Calculated properties

Compound; Space group; Case; Method; Remark; Migration energy Em within the (001) plane excluding ZPE [eV]; ZPE-corrected (001) in-plane migration barrier (ZPE from r2SCAN) [eV]
ruthenium metal (Ru); #194; diffusion of interstitial Ar; r²SCAN+rVV10 on rescaled r²SCAN geometries; "not checked against measurements; the small cell strains the interstitial, raising its energy; the small cell strains the saddle, raising its energy"; 0.92; 0.90